band alignment (HSE06, as a correction to r²SCAN+rVV10) run on (11-1)-oriented MgAl2TeSe3 surface (#8), against: water (remark: about 0.9 eV less on a face of like energy) finished: band-edge overpotential for oxygen evolution χ(O₂) at pH 7 (HSE06) = 1.06 eV
band alignment (HSE06, as a correction to r²SCAN+rVV10) run on (110)-oriented LiMgBeAlTe4 surface (#82), against: water (remark: from the mean of two faces 0.3 eV apart; about 0.5 eV less on a face of like energy) finished: band-edge overpotential for oxygen evolution χ(O₂) at pH 7 (HSE06) = 0.77 eV, lower of the HER and OER driving forces at pH 7 for the most stable facet (HSE06) = 0.77 eV